Calculated properties

r2SCAN (Freysoldt) run on HfO2 with an O vacancy on a threefold site next to Mg (Δμ(O) = −2 eV) finished: thermal trap depth (1st electron) = 1.05 eV, U_eff = 0.739 eV, BE = 1.77 eV